Simulation summary

- ZnRu$_{4}$Zr$_{5}$ in No. 123: DFT (r2SCAN) CIE 1976 lightness 78, colour parameter a* 0.00, CIELAB yellow-blue coordinate b* 4, C* 4